Simulation summary

compound, space group, system, theory, remark, result
V at the Σ5 (210)[001] symmetric tilt grain boundary in fcc Cu, -, "substituting for Cu 2.6 Å from the boundary plane, one solute atom per 0.86 nm²", r2SCAN, this method missed its lab check, impurity segregation energy with respect to the substitutional position in bulk Cu (negative = attractive) -0.05 eV
α-cristobalite SiO2(101) with 4.9 single silanols per nm², -, "reaction O-SiHMe2* + O3 → O-SiHMe(OOOMe)* (oxidant's insertion; following O-H* + SiH2Me2 → O-SiHMe2* + H2; the grafted Si is bonded to one O of the surface), 1.63 nm² cell", HSE06-D3(BJ)//r2SCAN+rVV10, not checked against measurements; other bonds change too, energy of the product relative to the separated reactants -3.03 eV
non-crystalline In–Ga–Zn oxide with [In]:[Ga]:[Zn] = 2:1:3, -, "In atom (neighbours O at 2.13, 2.16, 2.18, 2.23 and 2.26 Å; H at 1.96 Å; nearest metal Zn at 3.08 Å; 1.96 Å from the defect) at an O vacancy holding two H (charge 0; as two H on metals; the missing O was bonded to 3 In and 1 Zn; nearest metals In at 2.0 Å, In at 2.1 Å, Zn at 2.5 Å, In at 2.6 Å and Zn at 3.2 Å)", HSE06 on r2SCAN geometries, "such values missed their lab check, which had only other elements; a learned potential made the glass", ¹¹⁵In NQCC (C_Q) 117 MHz; asymmetry parameter of the nuclear quadrupole interaction 0.83
clean β-Ga2O3(010) surface, -, "N atom (in C2H6N; bonded to 2 C, and to 2 Ga of the surface) of the adsorbed product of the step Hf(NMe2)4 → Hf(NMe2)3* + NMe2*, coverage 0.73 per nm²", HSE06 ΔSCF on r2SCAN+rVV10 geometries, "its lab check passed, but had no case like this; the surface is metastable, as it has a lower form; the product may have lower forms", BE(N 1s) relative to E_vac of the surface prior to adsorption (single-line experimental calibration) 404.93 eV
gaseous CuCl, -, name: copper monochloride, CCSD(T)//ωB97X-D3(BJ), -, adiabatic EA 1.33 eV
Si–C bond scission by water in the low-k SiOCH cluster model SiF3–CH3 under aqueous conditions, -, "6 further explicit waters, in pure water, associative path", LC-ωPBE-D3(BJ)/SMD//B3LYP-D4, this method missed its lab check, "effective activation Gibbs energy at 25 °C (maximum rise above the lowest preceding minimum, reactants included) 140.8 kJ/mol; log10 k (Eyring, per bond, k in s⁻¹, 25 °C, pure water) -11.9"
corundum (Al2O3), -, "pair made of a carbon dopant on an oxygen site and a chlorine dopant on an oxygen site, in its lowest form at each charge", HSE06, the supercell may bias an open shell's anisotropy; not checked against measurements, "P_min (q = 0), lowest principal value of the elastic dipole tensor Pij (P > 0 for expansion) 20.2 eV; P2 (q = 0), elastic dipole tensor eigenvalue with P1 ≤ P2 ≤ P3 (positive for expansion) 28.8 eV; elastic dipole tensor, max. principal value (q = 0, > 0 for expansion) 35.4 eV"
the reaction SiH2Cl2* → SiH2Cl* + Cl* on Ru/Si-terminated CsCl-type RuSi(110) precovered with 3.1 PF3 per nm², -, 0.97 nm² cell, harmonic transition-state theory on rev-vdW-DF2, "this method missed its lab check on clean surfaces' barriers; it may split as it lands; the barrier may be too high, as the path starts above the reactants' lowest state", log₁₀ of the forward rate constant kf (s⁻¹) at 200 °C 4.1; log₁₀ of the forward rate constant kf (s⁻¹) at 300 °C 5.6; log₁₀ of the forward rate constant kf (s⁻¹) at 400 °C 6.6
"protolysis transition state (RhCl3 + (CH3)3CNH2 → Rh((CH3)3CNH)Cl2 + HCl, gas phase)", -, singlet path, ωB97X-D3(BJ), -, imaginary frequency ν‡ (absolute value) 159 cm-1; q_Hirshfeld (first reactant fragment) -0.07 e
pristine MgO(100), -, "C atom (in C5HF6O2; bonded to 3 F and C; one of 2 alike) of reacted hexafluoroacetylacetone (enol) (split into C5HF6O2 (on Mg) and H (on O)), coverage 0.71 per nm²", r2SCAN ΔSCF on r2SCAN+rVV10 geometries, "not checked against measurements; other products may be lower; less sure, as electrons probably drifted into a level that the hole pulls down", "ΔBE(C 1s) relative to the C bonded to 3 F and C in gaseous hfacH, average of 2 such atoms -1.75 eV; final-state (screening) part of the C 1s shift (relative to C bonded to 3 F and C in gaseous Hhfac, a mean over 2 such atoms) -1.13 eV"
activated complex through which RuF5 and SiH(CH3)3 exchange ligands in the gas phase to form RuHF4 and SiF(CH3)3, -, quartet path, ωB97X-D3(BJ), -, imaginary frequency ν‡ (absolute value) 207 cm-1; ruthenium–silicon interatomic distance for the additional bond joining the reactants 2.97 angstrom; Mayer bond order of the additional Ru–Si bond between the two reactants 0.18; q_Hirshfeld (first reactant fragment) -0.27 e; sum of atomic spin populations over the first reactant 3.01
surface reaction MoO2I2_ads → MoOI2_ads + O_ads on Mo(321) with 7.2 × 10¹⁴ cm⁻² of preadsorbed CO, -, 1.11 nm² cell, RPBE//rev-vdW-DF2, "the saddle has no imaginary mode on a rigid slab; the surface itself rearranges; the layer rearranges into a higher form than its reference, and a lower one may exist", "Ea,app (from the gas-phase reactant) -1.80 eV; change in transition-state energy from the clean surface, with both energies relative to the gas 2.92 eV"
hafnon (HfSiO4), -, "pair made of an aluminum dopant on a silicon site and a phosphorus dopant on a silicon site, charge +1, spin 1/2, about Cs symmetry, nucleus: P with 4 O at 1.54 Å, part of the defect, 5.23 Å from the atom with the most spin", DD-PBE0 on HSE06 geometries, -, Voronoi spin population of the atom 0.000 electrons
β-Si3N4(0001) with 6.0 NH2/nm² and 6.0 NH/nm², -, "band of the Si-N stretch of NH2 bonded to Si (mixed with the motion of the slab's own bonds; one mode per cell) at the reacting site before the step N-H* + SiHCl3 → N-SiHCl2* + HCl, 1.5 nm² cell", rev-vdW-DF2, such values missed their lab check in r2SCAN+rVV10, ω_harm 815 cm-1
reaction Cu(CF3C(O)CC(CF3)O)(cod)* → Cu(cod)* + CF3C(O)CC(CF3)O* on Al/Cu-terminated η2-CuAl(001) (axes b < c < a), -, "cod: 1,5-cyclooctadiene", rev-vdW-DF2, this method missed its lab check, activation energy (Ea) relative to the adsorbed reactant state 0.23 eV
amorphous In-Ga-Zn oxide (In:Ga:Zn = 3:2:1), -, "In atom (bonded to 5 O; to 4 O without the defect; 3.42 Å from the defect) at an O vacancy (charge +2; the missing O was bonded to 2 In, 1 Ga and 1 Zn; nearest metals Ga at 2.0 Å, In at 2.1 Å, Zn at 2.2 Å, In at 2.2 Å and In at 3.4 Å)", r2SCAN, "not checked against measurements; a learned potential made the glass; without the cell's charged background, about 0.2 eV higher per unit of positive charge; with the core hole its sign may differ", initial-state indium 1s core-electron binding energy minus its mean value in the film without defects 0.39 eV; initial-state In 1s core-level shift (CLS) from the same atom's binding energy in the pristine structure 0.15 eV
AlN, -, "pair made of a carbon dopant on a nitrogen site and a carbon dopant on a nitrogen site, charge -1, spin 1/2, about Cs symmetry, nucleus: Al with 3 N at 1.90 to 1.91 Å and 1 C at 1.91 Å, 3.63 Å from the atom with the most spin, mean of 2 alike", PBEsol on HSE06 geometries, -, ²⁷Al quadrupolar coupling constant -7.77 MHz; Voronoi spin population of the atom 0.004 electrons
TiN, Fm-3m, Os migration by the interstitial mechanism, r2SCAN, -, Bader charge of Os in the lowest-energy configuration 0.20 e; magnetic moment of Os in the lowest-energy state 0 Bohr magnetons; relaxation volume Ω_rel of the lowest-energy state 25.7 Å³; shortest Os-N distance in the lowest-energy state 1.95 angstrom; shortest Os-Ti distance in the lowest-energy state 2.13 angstrom
B- and P-doped silica glass with B:P:Si = 3:2:14 (simulated as Si28B6P4O75), -, "reaction P=O + H2 → P(H)-OH of one molecule with one P=O bond, at one 1.46 Å bond picked for a low transition state, with the attacked P bonded to O at 1.46, O at 1.55, O at 1.57 and O at 1.57 Å, and the double bond's O to 1 P, with the molecule beside it, before it reacts", r2SCAN+rVV10, the glass is a bond-switching model, "d(P–O) between the attacked P and the double bond's O 1.46 angstrom; distance of the molecule's attacking hydrogen atom from the attacked phosphorus atom 3.46 angstrom; r(attacking H···transferred H) 0.74 angstrom; O–H separation, O of the double bond to the transferred H 2.25 angstrom"
non-crystalline In–Ga–Zn oxide with [In]:[Ga]:[Zn] = 1:4:1, -, "O atom (neighbours Ga at 1.93 Å (which has 4 O), Ga at 1.94 Å (4 O), In at 2.33 Å (5 O), In at 2.41 Å (5 O); 2.8 Å from the defect) at an O vacancy (charge +2; the missing O was bonded to 3 Ga; nearest metals Ga at 1.7 Å, Ga at 2.3 Å, Ga at 2.3 Å, Ga at 3.4 Å and Ga at 3.6 Å), 1 eV broadening, energy scale calibrated to ZnO's measured peak", LAK with a full core hole on r2SCAN geometries, such values missed their lab check; a learned potential made the glass, O K-edge absorption onset at a cross section of 0.25 Mb 532.35 eV; O K-edge XAS centroid (528–548 eV) 538.23 eV; 1st peak energy in O K-XANES (of 3 peaks) 533.7 eV; O K-edge XAS peak position (peak 2 of 3) 538.0 eV; O K-edge photoabsorption peak location (no. 3 of 3) 545.4 eV
the aqueous oxidation of the Si-As bond of SiH2(OH)-AsH2 (a cluster model of arsenic-doped silicon) by H2SO5, -, "3 further explicit waters, etchant at 1 mol/L, its parts already together, multistep oxidation", ωB97M-V/C-PCM//B3LYP-D4, this method missed its lab check, "Gibbs free energy of the reactant complex relative to the separated reactants at 25 °C 17.0 kJ/mol; Gibbs energy of the first transition state relative to the separated reactants, As-O forms and O-O breaks, 25 °C 92.4 kJ/mol; Gibbs energy of the intermediate relative to the separated reactants (with the bond whole after the oxidant has split, 25 °C) -236.1 kJ/mol; ΔG of TS2 relative to the separated reactants (Si–O formation and Si–As cleavage, 25 °C) -232.4 kJ/mol; ΔG of the product complex vs. separated reactants (25 °C) -377.9 kJ/mol"
bare Nb(110), -, "ordered monolayer of the phosphonic acid C12H27O3P (R-PO(OH)2 → RPO3H* + ½ H2, R = dodecyl), 4.34 molecules per nm², 1 per cell", r2SCAN+rVV10 on rev-vdW-DF2 geometries, not checked against measurements, reaction energy per molecule relative to the uncoated surface and gas-phase molecules (negative = favorable) -4.25 eV; work function of the bare surface 4.68 eV
"slab model of the monoclinic HfO2 (111) surface (P21/c, free-standing, 6 cation layers)", -, "bare, doped with 1 Ti for Hf per 49 Å² cell, dopants in the outermost cation layer", one-shot HSE06 on r2SCAN+rVV10 orbitals and geometries, not checked against measurements, "dopant solution energy (rutile TiO2 consumed, monoclinic HfO2 formed) -0.027 eV per Ti"
"aqueous conversion of [MoO(C6H5O7)(H2O)2] (distorted octahedral, doublet, ligand bound by 1 alcohol O and 2 carboxyl O, protonated at carboxyl O) to [MoO(C6H6O7)(OH)(H2O)] (octahedral, doublet, ligand bound by 1 alcohol OH and 2 carboxyl O, protonated at carboxyl O and coordinated alcohol O)", -, "balanced by liquid water; ligand, in any protonation state: citrate", LC-ωPBE-D3(BJ)/SMD//B3LYP-D4 with no outer waters, not checked against measurements, standard Gibbs free energy change at 25 °C -2.8 kJ/mol